Calculated properties

DFT (PBE) gives CaCd2ZnO4 [Pm, no. 6] a Ca-site bond length averaged over the 4 nearest neighbours of 2.229 angstrom.